Computed values

r2SCAN predicts that MgCO6S (Imm2) has a calculated density of 2.29 g/cm³, an energy relative to the most stable decomposition products of 67 meV per atom and an E_coh per atom of 5.06 eV per atom.

r²SCAN+rVV10 gives KClO4·H2O (P1) an atomic volume of 12.3 Å3/atom.